DFT results

r2SCAN+rVV10 run on free-standing (111) slab of polar orthorhombic (Pca21) HfO2 with 3 cation layers, P ∥ c, 1×2 cell, 1 O²⁻ moved (P− face → P+ face) per 90 Å² (remark: not checked against measurements) finished: energy change from the bare film (per pair of charges put on the faces, negative if favorable) = -0.259 eV, vacuum level at the polarization's positive face minus that at its negative face = 0.18 eV, change in ionisation energy from the bare film (from the bulk band edge, mean of both faces) = -0.07 eV